Calculated properties

Al2GaInO6 (No. 8); GGA-PBE (remark: doubtful: it includes the strain energy of another functional's geometry); formation energy referenced to the C2/m phases of GaAlO3 and InAlO3 31.61 meV atom⁻¹